Computed values

PET-MAD, on structures that it relaxed and DFT didn't run on L21 Ni2MnSn(110) slab (remark: on (110), next to Mn) finished: dissociation barrier of adsorbed H2 (MLIP, on MLIP-relaxed structures) = 0.00 eV, transition-state energy for H2 dissociation (MLIP energies and geometries) = -0.94 eV